Simulation summary

| Formula | Case | Functional | Remark | Binding energy of the Cu 2p3/2 photoemission line (zero at the Fermi level, calibrated using one measured line) [eV] | Cu 2p3/2 core-level shift with respect to the substrate line [eV] |
|---|---|---|---|---|---|
| clean Cu(111) surface | surface Cu atom (bonded to 9 Cu, and to Cl and W of the adsorbate; 0.1 Å above the adsorbate-free surface's top heavy atom; one of 3 alike) beside the adsorbed product of the step WCl5 → WCl4* + Cl*, coverage 1.14 × 10¹⁴ cm⁻² | RPBE ΔSCF on r2SCAN+rVV10 geometries | its lab check passed, but had no case like this; may be in another magnetic state; the product may have lower forms | 932.44 | -0.37 |